Computed values

LaFeO4 (I41/amd); r2SCAN+U, with faces that PET-OMat relaxed and DFT didn't; E_f of a 5 nm particle (ML-relaxed slabs, no DFT relaxation) -2.133 eV atom⁻¹